Computed values

With r2SCAN, we obtain for a (2 0 1)-oriented surface of Nb₄CoSi (space group P4/mcc) (spin polarization neglected) an E_vac − EF of 4.0 eV.

With r2SCAN, we obtain for the (01-11) surface of EuGe2-type CaSi2 (space group P-3m1) an E_vac − EF of 4.0 eV.

With r2SCAN, we obtain for the (10-10) surface of TbFe2Al (space group P-3m1) an E_vac − EF of 3.3 eV.

Calculations on a (3 1 1)-oriented surface of Mn₂Fe₃ (space group C2/c) with r2SCAN yield an E_vac − EF of 4.1 eV.

With PBEsol, we obtain for a (3 1 0)-oriented surface of SrIr₄B₄ (space group P4₂/n) an E_vac − EF of 4.5 eV.

Calculations on a (1 0 0)-oriented surface of Mn₂CoSn (space group Imm2) with r2SCAN yield an E_vac − EF of 3.9 eV.

Calculations on a (2 1 0)-oriented surface of Zr₂Co₂In (space group P4/mbm) with r2SCAN yield an E_vac − EF of 3.6 eV.

Calculations on a (0 1 0)-oriented surface of Ru₂Si (space group Pnma) with r2SCAN yield an E_vac − EF of 4.8 eV.